DFT results

compound  space group  case  theory  result
ordered Ge₀.₇₅Si₀.₂₅  P3m1  point defect P_Ge (site 5 of 6), 1 of 24 replaced  SevenNet-l3i5 (machine-learned potential)  ΔE_sub 0.11 eV
calcium copper oxychloride  I4/mmm  (100) face, 7.7 Å thick film  PBEsol  average nearest-neighbor distance ⟨d_NN⟩ 2.257 Å; distance between the top and bottom atomic planes of the slab 6.771 Å; separation of the closest pair of atoms 1.900 Å